Calculated properties

According to r²SCAN, Fe3PbGe2 [P6/mmm] (remark: doubtful: it includes the strain energy of another functional's geometry) has an energy of mixing from FeGe and FePb in the P6/mmm structure of 45.07 meV/atom.